Simulation summary

PBEsol predicts that rhombohedral TlAlK$_{2}$I$_{6}$ [#146] has a calculated E$_{g}$^dir of 2.080 eV.

PBEsol+D3(BJ) gives zincblende magnesium selenide [#216] (-2.4% equibiaxial strain in (111)) a calculated E$_{g}$^dir of 2.631 eV. In experiments on unstrained MgSe (zincblende, F-43m), the band gap is 4.0 eV.